CdZn2Te3(100) slab (I-4m2), film thickness 11.0 Å by r²SCAN => surface energy 0.29 J/m2